Simulation summary

Formula & Case & Functional & Total energy per atom referenced to zero strain [meV/atom] & avg. in-plane σ2D (tension > 0) [N/m] \\
\hline
TiZrHf₂N₄Br₄ & two-dimensional structure, +1.5% biaxial strain in its plane & r2SCAN & 5.966 & 2.742 \\